| formula | symmetry | functional | result |
|---|---|---|---|
| RbKAuBi | Pbcm | HSE06 with spin-orbit coupling | HSE06 band gap including spin-orbit coupling 1.37 eV; HSE06 spin-splitting energy ΔE at the VBM 0.000 meV; linear spin-splitting coefficient at the valence band maximum (HSE06) 0.00 eV Å; Rashba-like share of the spin pattern at the top of the valence band (HSE06 hybrid functional) 0.00 %; CB-edge spin splitting Δc from HSE06 0.000 meV; coefficient of the k-linear term in the conduction-band-edge spin splitting calculated with HSE06 0.00 eV Å |
| MoS2 | P-6m2, #187 | HSE06 with spin-orbit coupling | HSE06 band gap including spin-orbit coupling 1.73 eV; HSE06 spin-splitting energy ΔE at the VBM 0.000 meV; linear spin-splitting coefficient at the valence band maximum (HSE06) 0.00 eV Å; Rashba-like share of the spin pattern at the top of the valence band (HSE06 hybrid functional) 0.00 %; CB-edge spin splitting Δc from HSE06 18 meV; valley splitting Δv of the valence band edge at the HSE06 level 0.000 meV |